First-principles data

- Ti2VB2 (space group P4/mbm): r2SCAN Ti 3d PDOS at EF (states/eV/Ti atom) 0.71, V 3d PDOS at EF (states/eV/V atom) 0.84, B 2p PDOS at EF (states/eV/B atom) 0.11
- K2CoSe2 (space group Ibam): r²SCAN+rVV10 G-modulus 11.2 GPa, modulus of elasticity in tension 29.5 GPa, Poisson's ratio 0.32, crystallographic density Dx 3.48 g cm⁻³, bulk modulus under hydrostatic loading 27.1 GPa, elastic anisotropy index Aᵁ 1.2